Simulation summary

According to PBEsol with a finer k-mesh on r²SCAN+rVV10 geometries, a ferroelectric o-phase (Pca21) Hf0.5Zr0.5O2 (001) layer between two grounded Ti-terminated TiN (111) contacts (8 cation planes thick, ordered alloy, at -1% biaxial strain, rock-salt TiN strained to fit the film, abrupt single-domain model, polarization counted from cubic fluorite) (remark: the same calculation in HSE06 missed its lab check) has an electron injection barrier at the electrode from which the polarization points away of 0.85 eV, an n-type Schottky barrier with polarisation pointing towards the interface of 0.78 eV, a hole SBH at the interface on the tail side of the polarization vector of 3.22 eV and a Schottky barrier for holes ΦBp (P toward the contact) of 3.30 eV. At the B2GP-PLYP-D3(BJ)//ωB97X-D3(BJ) level, gaseous MoF5(SMe) (name: pentafluoro(methanethiolato)molybdenum) (remark: not checked against measurements) shows a vertical IE of 10.60 eV, an IE_ad of 9.68 eV, a vertical electron affinity of 2.85 eV, an adiabatic electron affinity (EA_a) of 3.67 eV and a vertical detachment energy of the anion of 4.65 eV. At the transition-state theory on rev-vdW-DF2//r²SCAN+rVV10 level, the reaction H(g) + Cl* → HCl(g) (abstraction by a radical) at a surface Si atom on Cl/Si(001)-(2×1) (lateral cell area of 2.36 nm²) (remark: r2SCAN+rVV10 missed its lab check on barriers) shows a log10 of the number of barrier crossings per second per free site from the gas at 1 Torr, 400 °C of 5.3 and a log10 of the number of barrier crossings per second per free site from the gas at 1 Torr, 600 °C of 5.5. At the r²SCAN-D4//ωB97X-D3(BJ) level, the gas-phase dissociative ionization e⁻ + BCl2(OtBu) → BCl(OtBu)⁺ + Cl + 2 e⁻ (remark: not checked against measurements) shows a thermodynamic threshold energy at 0 K of 11.12 eV. At the rev-vdW-DF2 level, the reaction NH3* + Cl* → NH2* + HCl* on Si-terminated TiSi(210) (axes b < c < a) shows a TS N···H distance (bond cleavage) of 3.52 angstrom, a length of the forming H-Cl bond in the transition state of 1.30 angstrom, a transition-state imaginary-mode wavenumber with immobile slab atoms, sign dropped of 87 cm⁻¹, a net QTAIM charge on the adsorbate in the transition state of -0.50 e and a ZPE correction to Ea,fwd of -0.18 eV. According to HSE06-D3(BJ)//r²SCAN+rVV10, the reaction Sc* + 3 F* + pyridine(g) → Sc vacancy + ScF3(py)(g) (py = pyridine) at a top Sc atom (originally bonded to 5 F) on fivefold-coordinated site on ScF3(100) (A = 1.62 nm² per surface cell) (remark: not checked against measurements; the vacancy's form may be peculiar to r2SCAN+rVV10) has an overall reaction energy per atom removed of 4.25 eV. At the LC-ωPBE-D3(BJ)/SMD//B3LYP-D4 level, the aqueous cleavage of the Si-Si bond of Si(SiH3)(SnH3)(OH)-SiH3 (a cluster model of SiGeSn) by HF2⁻ (3 further explicit waters, etchant at 1 mol/L, associative path) (remark: this method missed its lab check; B3LYP-D4 and ωB97M-V disagree, so the saddle may be misplaced) shows a free energy of activation ΔG_act (25 °C, max. rise from reactants or any prior minimum) of 105.5 kJ mol⁻¹ and a log10 of the reaction rate per bond in 1/s from the Eyring equation at 25 °C with 1 M etchant of -5.7. According to r²SCAN+rVV10, pseudomorphic Cu on Ni(110) (1 monolayer) (remark: the program warned about an electronic state) has a surface work function of 4.58 eV, a minimum first-layer–substrate Ni distance of 2.45 angstrom, an atoms-in-molecules (AIM) charge per atom of the first layer of 0.02 e, an absolute Hirshfeld spin moment per atom of the top layer of 0.03 μ_B and a top-layer d-band centroid relative to the Fermi energy of -2.32 eV. At the r²SCAN-D4//ωB97X-D3(BJ) level, the gas-phase ion-pair formation e⁻ + TiCpCl3 → TiCl3⁻ + Cp⁺ + e⁻ (remark: not checked against measurements) shows a thermodynamic threshold energy at 0 K of 9.57 eV. According to r2SCAN, an O atom (bonded to 2 Ga and 2 Zn; 3.82 Å from the defect) at interstitial H (charge -1; as H on metal; nearest metals Zn at 1.7 Å, Zn at 1.7 Å, Zn at 2.4 Å, Zn at 3.1 Å and In at 3.1 Å) in a-InGaZnO (In:Ga:Zn = 1:3:2) (remark: such values missed their lab check; a learned potential made the glass; usually not the lowest form at this charge; the sign means little, as η is near 1) has a ¹⁷O quadrupole coupling constant (C_Q) of -2.22 MHz and an asymmetry parameter η of the electric field gradient tensor of 0.96. According to ωB97M-V//r²SCAN+rVV10, the reaction N-H* + HfCl4 → N-HfCl3* + HCl on β-Si3N4(0001) with 6.0 OH and 6.0 NH per nm² (1.50 nm² cell) (remark: not checked against measurements; other bonds change too; the slab has a lower form) has an E(adsorbed products) − E(separated reactants) of 0.00 eV, an energy of the separated products relative to the separated reactants of 0.32 eV and an energy cost of desorbing the volatile by-product of 0.32 eV. At the LDA level, a stack of α-In2Se3-type In2S3 (fourfold side down), α-In2Se3-type In2S3 (fourfold side down) and α-In2Se3-type In2S3 (fourfold side up) (bottom to top) in AbBcA BcCaB CbAaC stacking (stacking notation starts at the bottom, capitals mark anions) (remark: not checked against measurements; rough, as the gap is nearly or fully closed; the LDA lacks long-range dispersion) shows an interlayer adhesion energy per interface of 10.19 meV/Å². According to rev-vdW-DF2, one W atom filling a single Sc vacancy 2.6 Å beneath the Al/Sc-terminated (111) facet of Al3Sc has a W z-coordinate relative to the top atoms of the clean slab (positive towards vacuum) of -2.81 angstrom, a deviation of the tungsten atom from the regular lattice position of 0.22 angstrom, a W–Al nearest-neighbour distance of 2.70 angstrom, a Bader charge of the tungsten atom of -2.14 e and a greatest distance moved by a host atom of 0.15 angstrom. At the transition-state theory on HSE06-D3(BJ)//r²SCAN+rVV10 with a ωB97M-V cluster correction level, the etch step (*Ge)2(*GeH)GeF + HF(g) + HF(g) → (*Ge)2GeF2 + *GeH2 + HF(g) (HF breaking the Ge-Ge dimer bond, with a second HF as the proton's relay) on Ge(100)(2×1) with two H atoms per dimer (one on each Ge) (1.28 nm² slab model) (remark: r2SCAN+rVV10 missed its lab check on barriers; a higher saddle may lie on the way) shows a log10 of the elementary-step rate constant in s⁻¹ from the adsorbed state at T = 25 °C of -16.5, a log10 of the elementary-step rate constant in s⁻¹ from the adsorbed state at T = 250 °C of -4.1 and a log10 of the elementary-step rate constant in s⁻¹ from the adsorbed state at T = 600 °C of 2.5. At the r²SCAN+rVV10 level, initially bare bixbyite Y2O3(111), after replacing 4.6 O per nm² by 2 Cl each (1.94 nm² cell) (remark: a rebuilt layer, which a real surface needn't reach; from a provisional projection) shows an avg. ICOHP (Y–O back bonds, intact), before modification, surface Y binding 3 added Cl of -3.71 eV and an average Y-O back-bond ICOHP after surface modification (unbroken bonds, surface Y with 3 added Cl) of -3.81 eV. At the HSE06 level, arsenic at the oxygen position in tetragonal BaTiO3 (Wyckoff 1b site, 2-fold coordinated by Ti, mean neighbour distance 2.05 Å) (remark: the perfect host is probably unstable at 0 K) shows a nearest-neighbour distance dNN of As (neighbour: O), charge +5 of 1.74 angstrom, a distance of the As atom from the lattice site, charge +5 of 0.68 angstrom, a nearest-neighbour distance dNN of As (neighbour: O), charge +3 of 1.81 angstrom, a distance of the As atom from the lattice site, charge +3 of 0.95 angstrom, a nearest-neighbour distance dNN of As (neighbour: O), charge +1 of 1.92 angstrom and a distance of the As atom from the lattice site, charge +1 of 0.15 angstrom. According to rev-vdW-DF2//r²SCAN+rVV10, the reaction Ti(NMe2)4 → Ti(NMe2)3* + NMe2* (dissociative adsorption) on Mo(110) clean surface (lateral cell area of 1.12 nm²) (remark: r2SCAN+rVV10 missed its lab check on barriers) has a barrier height referenced to the adsorbed state of 0.47 eV, a transition-state energy relative to the separated reactants of -2.63 eV, a reverse activation energy of 0.11 eV and an overall energy barrier (largest rise from any state to a later one) of 0.47 eV. According to r²SCAN+SOC, Cu2HfIn (Fm-3m) (remark: not checked against measurements) has a spin-summed Fermi surface area of 24.3 Å⁻², a ⟨vF⟩ of 7.94 ×10⁵ m/s and a density of states at the Fermi level of 0.303 states/(eV atom). According to r²SCAN+rVV10//rev-vdW-DF2, the reaction TiCpCl3* → Ti(cyclo[CCHCHCHCH])Cl3* + H* on Si-terminated C54-TiSi2(111) (remark: this method puts whole depositions too far uphill) has a ΔEr (each adsorbed species calculated separately) of -0.18 eV. At the r2SCAN level, an O atom (bonded to 2 In and 1 Ga; 3.20 Å from the defect) at an O vacancy holding one H (charge +1; as H on metal; the missing O was bonded to 1 In and 2 Ga; nearest metals Ga at 2.0 Å, In at 2.0 Å, Ga at 2.4 Å, Ga at 3.5 Å and Zn at 3.5 Å) in amorphous In-Ga-Zn oxide (In:Ga:Zn = 2:3:1) (remark: such values missed their lab check; a learned potential made the glass) shows a ¹⁷O quadrupole coupling constant (C_Q) of 5.11 MHz and an asymmetry parameter η of the electric field gradient tensor of 0.25. At the HSE06 level, (Ca, Si)-codoped w-GaN with Ca on 16.7% and Si on 16.7% of cation sites (unstressed, disorder represented by a single Ga32Ca8Si8N48 quasirandom cell) (remark: not checked against measurements) shows a cell length a of 3.240 angstrom and a unit-cell dimension along the c axis of 5.211 angstrom. At the ωB97M-V//ωB97X-D3(BJ) level, the gas-phase dissociation GeHMeCl⁻ → GeHMe⁻ + Cl (remark: not checked against measurements) shows an energy of dissociation at 0 K of 4.50 eV. At the r²SCAN+rVV10 level, HF/m-ZrO2(001) (clean surface) (coverage 0.93 per nm², reacted: split into F (on Zr) and H (on O), 1 F-H bond opened) (remark: the surface is metastable, as it has a lower form) shows a shortest bond from adsorbate F to surface Zr of 1.97 angstrom, a shortest bond from adsorbate H to surface O of 0.97 angstrom and a shortest hydrogen bond donated by surface O-H groups, H···F distance of 1.95 angstrom. At the r2SCAN level, the 78° (-7 -4 5)/(-8 -1 -5) asymmetric grain boundary in θ-CuAl2 shows a largest void radius, taken to atomic centers with no atomic radius subtracted of 2.25 angstrom.